DFT results

Calculations on Mg₃TeSe₂ (Immm, no. 71) with WC yield an average volume per atom of 22.6 Å3/atom.
Calculations on Sc₂CuInO₅ (P3m1, no. 156) with rev-vdW-DF2 yield a calculated Eg of 0.00 eV.